Computed values

Calculations on tetragonal Co₂TeO₆ in No. 136 with r²SCAN+U yield a formation energy of -1.18 eV/atom.
Calculations on tetragonal Y₃Pd₂Ag in No. 123 with DFT (r2SCAN) yield a formation energy of -0.70 eV/atom.
Calculations on orthorhombic IrGa₂Al in No. 63 with DFT (r2SCAN) yield a formation energy of -0.47 eV/atom.
With r²SCAN+U, we obtain for tetragonal ZrTaVO₆ in No. 102 a formation energy of -3.22 eV/atom.
With DFT (r2SCAN), we obtain for orthorhombic RbMnScS₃ in No. 63 a formation energy of -1.71 eV/atom.
With DFT (r2SCAN), we obtain for La3Ag2Sn4 in C2/m a formation energy of -0.71 eV/atom.
Calculations on monoclinic V₂Ni₃Rh₄ in No. 12 with DFT (r2SCAN) yield a formation energy of -0.26 eV/atom.
With DFT (r2SCAN), we obtain for monoclinic Li₂Tl₂US₄ in No. 12 a formation energy of -1.27 eV/atom.
With DFT (r2SCAN), we obtain for CsMgZn3P3 in Pmm2 a formation energy of -0.52 eV/atom.
Calculations on LiCaRuF6 in P-31c with DFT (r2SCAN) yield a formation energy of -2.94 eV/atom.
With DFT (r2SCAN), we obtain for orthorhombic Y₆NiRu₅ in No. 71 a formation energy of -0.32 eV/atom.
With DFT (r2SCAN), we obtain for orthorhombic Hf₂Zr₃Rh₃ in No. 71 a formation energy of -0.60 eV/atom.
Calculations on rhombohedral ZrAu₄Al₃ in No. 166 with DFT (r2SCAN) yield a formation energy of -0.46 eV/atom.
Calculations on tetragonal CaRhAs₂ in No. 139 with DFT (r2SCAN) yield a formation energy of -0.87 eV/atom.
Calculations on orthorhombic W₂RhIr in No. 25 with DFT (r2SCAN) yield a formation energy of -0.23 eV/atom.
Calculations on monoclinic CsLiBaP₂O₇ in No. 14 with DFT (r2SCAN) yield a formation energy of -2.75 eV/atom.